{"formula": "Cu₂Pt", "sg": "I4₁/amd", "case": "(001) face, 16.7 Å thick film", "xc": "PBEsol", "average DOS within approximately ±0.2 eV of the Fermi level [states/eV per atom]": 0.515}
{"formula": "AuGeTe₄", "case": "(100)-oriented film, thickness t ≈ 10 Å (ordered-cell indices)", "xc": "HSEsol+SOC", "average DOS within approximately ±0.2 eV of the Fermi level [states/eV per atom]": 0.571}
{"formula": "MoNb", "sg": "P4/nmm", "case": "(100) face, 9.0 Å thick film", "xc": "LDA", "remark": "doubtful", "average DOS within approximately ±0.2 eV of the Fermi level [states/eV per atom]": 0.944}
{"formula": "MoSi₂ (moly disilicide)", "sg": "Pnma", "case": "(001) face, 12.5 Å thick film", "xc": "PBEsol", "average DOS within approximately ±0.2 eV of the Fermi level [states/eV per atom]": 0.215}
{"formula": "PtNi2B", "sg": "Cmcm", "xc": "r2SCAN", "average DOS within approximately ±0.2 eV of the Fermi level [states/eV per atom]": 0.527}
{"formula": "BaMnN₃", "sg": "Cmcm", "case": "(100) face, 8.3 Å thick film", "xc": "PBEsol", "average DOS within approximately ±0.2 eV of the Fermi level [states/eV per atom]": 0.437}
{"formula": "RhSb₂Sr₆", "sg": "P6̄2m", "case": "(101̄0) face, 15.0 Å thick film", "xc": "HSE03", "remark": "doubtful", "average DOS within approximately ±0.2 eV of the Fermi level [states/eV per atom]": 0.449}
{"formula": "P₂Ru₃Ti", "sg": "Pmc2₁", "case": "(010) face, 13.6 Å thick film", "xc": "PBEsol", "remark": "doubtful: the average over energy may be far from the value at the Fermi level itself, and can even change the other way", "average DOS within approximately ±0.2 eV of the Fermi level [states/eV per atom]": 0.562}